- Ba2Al7Si (space group P-4m2): r²SCAN+SOC density of states within about 0.2 eV of the Fermi energy 0.198 states/eV per atom
- Mg5Y (space group Cmmm), shear strain of +3.6% between the [001] and [100] directions: HSE calculated VBM–CBM gap 0.00 eV